Simulation summary

According to HSE06 on r2SCAN geometries, the sulfur recoil atom in tungsten(IV) sulfide (2H, 3-fold W-coordinated PKA, 150 atoms, T = 0 K, r2SCAN+rVV10 lattice constants, PKA direction [0.7 0.3 -1 0.48] at 31° to a bond, impact parameter 0.8 Å on the S atom 4.4 Å ahead, one run, E_PKA = 56.3 eV) (remark: not checked against measurements) has a maximum potential energy along the trajectory relative to the perfect crystal of 41.76 eV. According to r2SCAN molecular dynamics, one impact of a neutral 5 eV H atom on clean Si(100)-p(2×2) asymmetric-dimer surface after addition of 13.5 F/nm² (normal impact, aimed 0.1 Å from the top Si atom, perpendicular distances of the path 1.30 Å to F 0.8 Å above the top and 1.50 Å to F 0.6 Å above the top, slab temperature 0 K, depth zero at the host's highest atom, positive into the slab, negative above) (remark: one trajectory, not a mean) has a slab KE at t = 0.3 fs of 0.00 eV, a slab KE at t = 2.3 fs of 0.00 eV, a slab KE at t = 4.4 fs of 0.00 eV, a slab KE at t = 6.8 fs of 0.02 eV, a slab KE at t = 8.9 fs of 0.20 eV and a slab KE at t = 10.5 fs of 0.41 eV.